BaCaNH [P63mc] | HSE06 (remark: doubtful: two programs disagree under PBEsol) | d<sub>max</sub> from Ba to its first coordination shell: 2.706 angstrom
PtFeBaP<sub>2</sub> [F222], -4.5% [110] uniaxial strain | PBEsol | d<sub>max</sub> from Ba to its first coordination shell: 4.479 angstrom | ⟨ε<sub>⊥</sub>⟩: 0.700 %